We ran B3LYP-D4/C-PCM on the second transition state in the aqueous cleavage of the Ge-Ge bond of Ge(SiH3)2(OH)-GeH3 (a cluster model of SiGe) by HF2⁻ (3 further explicit waters, etchant at 1 mol/L, direct path with no adduct; at this point: H transfer) and found that its Ge-Ge distance (bond to the leaving group) is 3.989 Å and its magnitude of the imaginary frequency is 986 cm-1. We ran B3LYP-D4/C-PCM on the intermediate in the aqueous cleavage of the Ge-Ge bond of Ge(GeH3)(OH)2-GeH3 (a cluster model of germanium) by HF (2 further explicit waters, etchant at 1 mol/L, direct path with no adduct; at this point: with the bond broken and a new group on the center) and found that its Ge-Ge distance (bond to the leaving group) is 4.205 Å, its Ge-F distance (new bond) is 1.787 Å and its angle between the new bond and the bond to the leaving group is 158 degrees.